Y4Ag2ZnGa in R-3m, +2.25% shear strain between [1-100] and [11-20] by DFT-PBEsol => density of states within about 0.2 eV of the Fermi level 0.928 states/eV per atom, energy relative to the unstrained cell 1.091 meV/atom, shear stress 0.704 GPa
Ta$_4$V$_5$ in I4/mmm, with the lattice vectors of Ta$_4$Nb$_5$ by hybrid DFT (HSE06) => density of states within about 0.2 eV of the Fermi level 1.418 states/eV per atom